{"formula": "chalcopyrite CuBS2", "case": "applied [110]–[001] shear of +3.38%", "xc": "DFT-r2SCAN", "energy relative to the unstrained cell [meV/atom]": 4.374, "shear stress [GPa]": 2.956}
{"formula": "NbSb", "sg": "#198", "xc": "DFT-HSE06", "volume [Å³ per atom]": 19.7}
{"formula": "MnNi6Hg", "sg": "#187", "xc": "PET-OMat-S (machine-learned potential)", "shear modulus (Hill average) [GPa]": 54.33, "Young's modulus (Hill average) [GPa]": 146.4, "elastic constant C11 [GPa]": 229.6, "elastic constant C12 [GPa]": 133.5, "elastic constant C13 [GPa]": 110.3, "elastic constant C33 [GPa]": 273.8}
{"formula": "TiPt2Al5", "sg": "#139", "xc": "MACE-MPA-0 (machine-learned potential)", "lowest optical phonon at the zone centre (negative if imaginary) [cm⁻¹]": 66.50}